Simulation summary

Pb substituting for Ti (next to 10 Pd and 4 Ti) in Ti3Pd5 (space group P4/mmm) (1 in 12) was studied in optB88-vdW, where its near-Fermi-level density of states (DOS, window half-width ≈ 0.4 eV) equals 0.836 states/eV per atom.